DFT results

We ran PBE on GaB₄P₅ [Cm, #8] and found that its lattice parameter a is 11.08 Å, its lattice constant b is 3.324 Å and its c-axis length is 8.223 Å.
We ran PBE on TaMoN₂ [P-3m1, #164] and found that its lattice parameter a is 2.892 Å, its c-axis length is 5.783 Å, its volumetric mass density is 12.09 g/cm^3, its nearest-neighbor distance averaged over all atoms is 2.205 Å and its minimum nearest-neighbour distance is 2.202 Å.